A Hf atom (bonded to 4 N, and to C of the surface) of intact adsorbed Hf(NMe2)4 on bare 4H-polytype SiC(11-20) (adsorption density 0.93 nm⁻²) was studied in r²SCAN+rVV10 (remark: partly dissociated, with a bond stretched by over 18%), where its smallest bonded Hf–N distance equals 2.05 Å, its longest Hf-N bond distance equals 2.43 Å, its r(Hf_ads–C_surf) equals 2.18 Å and its vertical position with respect to the top non-H surface atom prior to adsorption equals 1.9 Å.